DFT results

1. molybdenum borocarbide (No. 63), r2SCAN structure, axes c < a < b: LAK (remark: the lattice has imaginary phonons at 295 K in one or more functionals) ρλ along the a axis at constant λ 8.68 ×10⁻¹⁶ Ω m², ρλ along the b axis at constant λ 23.1 ×10⁻¹⁶ Ω m², ρλ along the c axis at constant λ 9.07 ×10⁻¹⁶ Ω m², ratio λ/⟨σ⟩ of mean free path to direction-averaged conductivity (constant λ) 11.2 ×10⁻¹⁶ Ω m²
2. OsTiSi (No. 46), r2SCAN structure, axes c < a < b: PBEsol ρλ along the a axis at constant λ 20.5 ×10⁻¹⁶ Ω m², ρλ along the b axis at constant λ 57.5 ×10⁻¹⁶ Ω m², ρλ along the c axis at constant λ 55.8 ×10⁻¹⁶ Ω m², ratio λ/⟨σ⟩ of mean free path to direction-averaged conductivity (constant λ) 35.7 ×10⁻¹⁶ Ω m²
3. Ta3Ca2Li2O10 (No. 139), r2SCAN structure: LAK ρλ along the a axis at constant λ 29.6 ×10⁻¹⁶ Ω m², ρλ along the c axis at constant λ 1550 ×10⁻¹⁶ Ω m², ratio λ/⟨σ⟩ of mean free path to direction-averaged conductivity (constant λ) 44.0 ×10⁻¹⁶ Ω m²
4. BiPtSe (P213), r2SCAN structure: HSE06 ρ₀λ product (constant mean free path approximation) 22.3 ×10⁻¹⁶ Ω m²